Simulation summary

| Formula | Space group | System | Functional | Remark | Result |
|---|---|---|---|---|---|
| tetragonal Mn2FeIr2CoAlGa | P-4m2 | 2/2 superlattice | PET-OMat-S (machine-learned potential) | - | G_Hill 85.51 GPa; VRH Young's modulus 222.9 GPa; elastic stiffness c11 332.8 GPa; elastic stiffness c12 75.33 GPa; elastic stiffness c13 158.7 GPa; elastic stiffness c33 252.2 GPa |
| cubic Y3TiO | Pm-3m | - | BEEF-vdW | doubtful: the run may have ended in a false, metastable or unconverged electronic or spin state | magnetic moment 0.00 μ_B/atom |
| monoclinic Ti6GeSb | C2/m | 2/2 superlattice | PBEsol | - | calculated band gap 0.00 eV |
| monoclinic ordered PbSnTe0.5S0.5Se | Cm | 2/2 superlattice | r2SCAN+rVV10 | - | calculated density 7.001 g/cm³; nearest-neighbor distance averaged over all atoms 2.775 Å; cell parameter a 14.91 Å; lattice parameter b 4.268 Å; length of lattice vector c 15.09 Å; lattice angle β of the conventional cell 106.7 ° |
| orthorhombic Au2Al | Pnma | - | r2SCAN | - | electronic DOS in a window of about ±0.4 eV centered on the Fermi energy 0.196 states/eV per atom |
| tetragonal Co2TiSi2 | I4/mmm | - | PBEsol | - | ΔE_f -0.70 eV/atom |
| BaSrZn4Bi4 | Pmmn | 2 + 2 superlattice | PET-OMat-S (machine-learned potential) | - | V/N 28.8 Å^3/atom |
| trigonal ordered Ba0.5Sr0.5O | P-3m1 | 2/2 superlattice | PET-OMAD-S (machine-learned potential) | - | V/N 18.3 Å^3/atom |
| tetragonal MgSnSe2 | P4/mmm | 1/1 superlattice | PET-OMat-S (machine-learned potential) | - | V/N 24.8 Å^3/atom |
| hexagonal ordered AgAl0.5Ga0.5O2 | P-6m2 | 2/2 superlattice | MACE-MPA-0 (machine-learned potential) | - | G_Hill 61.63 GPa; VRH Young's modulus 162.3 GPa; Poisson's ratio from the Hill-averaged bulk and shear moduli 0.317; polycrystalline longitudinal elastic wave velocity v_l 5.944 km/s; speed of sound (shear waves, polycrystal) 3.079 km/s; θ_D from elastic constants 447.9 K |
| TaNbPd6 | Pmm2 | 1 + 1 superlattice | PBEsol | - | electronic DOS in a window of about ±0.4 eV centered on the Fermi energy 0.551 states/eV per atom |
| Pb2Bi2S5 | - | sheet, two layers, parallel, S over a deeper S | r2SCAN+rVV10 | - | cell parameter a 4.088 Å; nearest-neighbor distance averaged over all atoms 2.851 Å; out-of-plane distance between the outermost atoms 29.77 Å; interlayer separation d (center to center) 16.24 Å |